Simulation summary

otherwise clean Si(001)-2×1 under +3.0% in-plane strain, reaction SiH2* → SiH* + H* (decomposition of an adsorbed fragment; the group's H moves to a surface Si atom that is bonded to its site) bridging neighbouring atoms of two dimers in one row (Si and Si), lateral cell area of 2.51 nm² by r2SCAN+rVV10 (remark: not checked against measurements; a bare dimer is flat rather than buckled in some state; a structure isn't fully relaxed; its electronic state is in doubt; on this stretched face a flat dimer may be lower; the reference surface isn't in its lowest form) → reaction energy for forming the product at the most favorable site found -0.44 eV
CHF3 adsorbed on bare monoclinic HfO2(-111), coverage 0.76 per nm², intact by r2SCAN+rVV10 → shortest bond from adsorbate F to surface Hf 2.49 Å, largest change in d(C–F) from the free to the adsorbed molecule 0.040 Å, largest change in d(C–H) from the free to the adsorbed molecule 0.005 Å